## rhombohedral InAl₃P₂Sb₂ (space group R3m), (0001) in-plane biaxial strain of +1.5%, no out-of-plane cell relaxation
PBEsol results
lowest optical phonon at the zone centre (negative if imaginary): 41.82 cm⁻¹